Computed values

compound & space group & system & theory & remark & result \\
\hline
Nb$_{8}$CN$_{4}$ & P4/mmm, #123 & - & HSE06 & - & K$_{0}$ 284 GPa \\
MnMoP2 & P63/mmc & (11-20) surface, 8.0 Å film & r²SCAN & doubtful: the cell isn't fully relaxed & D(E) averaged from about 0.2 eV below to about 0.2 eV above E$_{F}$ 0.595 states/eV per atom; spin polarization around the Fermi energy -29.75 %; max. atomic spin moment m$_{s}$ 3.731 μ_B \\
ScIn$_{3}$S$_{6}$ & R3, #146 & - & HSE06 & - & calculated maximum bandgap in the neighbourhood of the Fermi energy 2.343 eV; calculated occupied-unoccupied gap 2.343 eV \\
Ba4SrGaAl5 & P-6m2 & Zn substituting for Ga, 1 in 4 & HSE06 & - & D(E) averaged from about 0.4 eV below to about 0.4 eV above E$_{F}$ 0.546 states/eV per atom \\
RuCo2Ni2Al5 & Amm2 & - & HSE06 & doubtful: it includes the strain energy of another functional's geometry & formation energy -0.70 eV/atom \\
SnGeTe$_{2}$ & C2, #5 & Sb incorporated on the Sn sublattice (site 2 of 3), on 1 of 9 sublattice sites & HSE06 & - & calculated maximum bandgap in the neighbourhood of the Fermi energy 0.340 eV; calculated occupied-unoccupied gap 0.000 eV \\
Sr3AlO4F & I4/mcm & Cd substituting for Al, 1 in 4 & HSE06 & doubtful: it includes the strain energy of another functional's geometry & substitutional energy 8.54 eV \\
Al$_{2}$Ga$_{2}$N$_{3}$P & Pm, #6 & - & PBEsol & - & formation energy -0.71 eV/atom \\